Computed values

lone Sr atom on a free-standing graphene membrane with a divacancy, 4 of its perimeter carbon atoms being replaced by O | rev-vdW-DF2 on r2SCAN+rVV10 geometries (remark: the same calculation in r2SCAN+rVV10 missed its lab check; the highest hop lies on one face, not in the crossing) | energy relative to the free atom (at the transition state for passing through) -0.67 eV | energy relative to an adatom on the pristine sheet (at the transition state for passing through) 0.26 eV
one Mo atom on free-standing monolayer 1H-MoS2 with one S vacancy in the top face, under 2% biaxial tensile strain | HSE06+rVV10 on r2SCAN+rVV10 geometries (remark: the same calculation in r2SCAN+rVV10 missed its lab check; the top is a crossing of two electronic states) | energy relative to the free atom (at the transition state for passing through) -1.24 eV | energy relative to an adatom on the pristine sheet (at the transition state for passing through) 0.24 eV
one oxygen atom on free-standing single-layer hexagonal BN containing a single nitrogen vacancy, the relaxed defect's two sides differ, and one is called the upper | HSE06-D3(BJ) on r2SCAN+rVV10 geometries (remark: r2SCAN+rVV10 missed the one such barrier measured; partly strain, at r2SCAN+rVV10's lattice constant) | energy relative to the free atom (at the transition state for passing through) -8.96 eV | energy relative to ½ O2 (at the transition state for passing through) -6.28 eV | energy relative to an adatom on the pristine sheet (at the transition state for passing through) -7.56 eV
lone Mg atom on a free-standing graphene membrane with a divacancy, 4 of its perimeter carbon atoms being replaced by O | r2SCAN+rVV10 (remark: this method missed its lab check; the top is a crossing of two electronic states; may not be converged) | energy relative to the free atom (at the transition state for passing through) -0.68 eV | energy relative to bulk Mg (at the transition state for passing through) 1.13 eV | energy relative to an adatom on the pristine sheet (at the transition state for passing through) -0.54 eV
Cu/1H-MoS2 free-standing monolayer with a four-S vacancy cluster made of two adjacent empty columns (one Cu atom) | r2SCAN+rVV10 (remark: this method missed its lab check) | energy relative to the free atom (at the transition state for passing through) -2.01 eV | energy relative to bulk Cu (at the transition state for passing through) 2.12 eV | energy relative to an adatom on the pristine sheet (at the transition state for passing through) -0.23 eV
one Ca atom on an ideal, vacancy-free InSe ML membrane (freestanding) | r2SCAN+rVV10 (remark: this method missed its lab check; may not be converged) | energy relative to the free atom (at the transition state for passing through) -0.77 eV | energy relative to bulk Ca (at the transition state for passing through) 1.47 eV
one Y atom on free-standing monolayer 1H-WS2 with two neighbouring empty S columns | rev-vdW-DF2 on r2SCAN+rVV10 geometries (remark: the same calculation in r2SCAN+rVV10 missed its lab check) | energy relative to the free atom (at the transition state for passing through) -1.49 eV | energy relative to an adatom on the pristine sheet (at the transition state for passing through) 0.43 eV
single Hf adatom on a free-standing h-BN monolayer containing a single N vacancy | r2SCAN+rVV10 (remark: this method missed its lab check; the highest hop lies on one face, not in the crossing) | energy relative to the free atom (at the transition state for passing through) -1.99 eV | energy relative to bulk Hf (at the transition state for passing through) 4.70 eV | energy relative to an adatom on the pristine sheet (at the transition state for passing through) -1.12 eV
one Mn atom on free-standing graphene with a 555-777 divacancy | RPBE on r2SCAN+rVV10 geometries (remark: the same calculation in r2SCAN+rVV10 missed its lab check; a lower path may be missing) | energy relative to the free atom (at the transition state for passing through) 1.86 eV | energy relative to an adatom on the pristine sheet (at the transition state for passing through) 1.63 eV
one S atom on free-standing pristine monolayer h-BN | rev-vdW-DF2 on r2SCAN+rVV10 geometries (remark: r2SCAN+rVV10 missed the one such barrier measured; bonds of the sheet break open; partly strain, at r2SCAN+rVV10's lattice constant) | energy relative to the free atom (at the transition state for passing through) 5.29 eV
one Au atom on free-standing pristine monolayer InSe | rev-vdW-DF2 on r2SCAN+rVV10 geometries (remark: the same calculation in r2SCAN+rVV10 missed its lab check; may not be converged) | energy relative to the free atom (at the transition state for passing through) -0.55 eV
Sn/1H-MoS2 free-standing monolayer with a four-S vacancy cluster made of two adjacent empty columns (one Sn atom) | rev-vdW-DF2 on r2SCAN+rVV10 geometries (remark: the same calculation in r2SCAN+rVV10 missed its lab check) | energy relative to the free atom (at the transition state for passing through) -0.94 eV | energy relative to an adatom on the pristine sheet (at the transition state for passing through) 0.27 eV